Calculated properties

- Sn$_{2}$ZrMo$_{2}$S$_{10}$ (tin zirconium molybdenum sulfide) (space group P-3m1, no. 164): PET-OMat-S (machine-learned potential) (remark: doubtful: it includes the strain energy of another functional's geometry) E$_{f}$ -0.61 eV atom⁻¹
- TaAu7 (space group Im-3m): DFT-PBE E$_{f}$ 0.22 eV atom⁻¹